At the DFT (PBE) level, ordered Hf0.75Zr0.25SiS in I4mm, No. 107 shows a volume of 16.9 Å³/atom. At the SCAN level, ordered Sc0.75Al0.25N(11-20) surface in R-3m, No. 166 (film thickness 7.8 Å) (remark: doubtful: it includes the strain energy of another functional's geometry) shows a surface energy of 2.96 J/m2. According to DFT (PBE), ordered MgS0.5Se0.5(11-20) surface in P3m1, No. 156 (film thickness 4.1 Å) has a surface energy of 0.38 J/m2. According to MACE-MPA-0 (machine-learned potential), the (11-20) surface of wurtzite SiGe in P63mc (9.9 Å film, hydrogen-capped) has a surface energy relative to the bulk and H2 molecules of 0.160 J/m². At the DFT (PBEsol) level, the (110) surface of Fe2PtPd in Pmmm (6.5 Å film) shows a density of states within about 0.2 eV of the Fermi level of 0.875 states/eV per atom, a spin polarisation near the Fermi level of -64.55 % and a largest spin moment on one atom of 3.011 μB. At the BLYP level, LaAsO3(0 0 1) surface in P2_1/m, No. 11 (film thickness 12.1 Å) shows an ionization energy of 4.65 eV. According to PET-OMat-S+D3(BJ) (machine-learned potential), CsGaTeS in Cc, No. 9 has a shear modulus (Hill average) of 5.89 GPa, a Young's modulus (Hill average) of 15.38 GPa, a highest zone-centre vibration of the computed cell of 347.7 cm⁻¹, a Poisson's ratio (Hill average) of 0.306, a longitudinal speed of sound in a polycrystal of 2.229 km/s and a transverse speed of sound in a polycrystal of 1.179 km/s. At the DFT (PBE) level, orthorhombic chromium(III) vanadate shows a largest spin moment on one atom of 2.667 μB. As measured, it has an ordered moment of 2.1 μB (CrVO4 type, for Cr, neutron diffraction). At the r2SCAN meta-GGA level, the (101) surface of NiIn2 in I4/mcm (4.2 Å film) shows a work function of 4.16 eV. At the r2SCAN meta-GGA level, fcc indium metal shows a lattice constant a of 4.723 Å, a density of 7.237 g/cm³, a mean distance to the nearest neighbour of 3.340 Å and a mean distance from In to its 12 nearest neighbours of 3.340 Å. Experimentally, In (phase not stated) has a density of 7.28 g/cm³ (4.2 K). At the r2SCAN meta-GGA level, In2GaAsP2(0 1 0) surface in Cc, No. 9 (film thickness 12.3 Å) shows an electron affinity of 4.00 eV. At the DFT (PBE) level, epsilon-FeSi-type nickel monosilicide(0 0 1) surface (film thickness 6.7 Å) shows a density of states within about 0.2 eV of the Fermi level of 0.378 states/eV per atom.